[r2SCAN+rVV10] C₁₇H₁₁N₃ [P1̄]: E_f = 0.1 eV/atom
[r2SCAN meta-GGA] Ti₂Nb₃Al₄ [C2/m]: E_f = -0.4 eV/atom
[r2SCAN meta-GGA] CsIrF₆ [P1̄]: E_f = -2.2 eV/atom
[r2SCAN meta-GGA] Ti4Rh5Cu [P4/mmm]: E_f = -0.7 eV/atom
[r2SCAN meta-GGA] HfRh₂Ir [P4/mmm]: E_f = -0.8 eV/atom
[r2SCAN meta-GGA] Mg2Zr3Rh3 [P63/mcm]: E_f = -0.6 eV/atom
[r2SCAN meta-GGA] Sr₂MgNi₄Sn₃ [P4̄m2]: E_f = -0.3 eV/atom
[r2SCAN meta-GGA] La₂ScRh₄Sn₃ [P4̄m2]: E_f = -0.9 eV/atom
[r2SCAN meta-GGA] RaCaOsO₆ [P312]: E_f = -2.0 eV/atom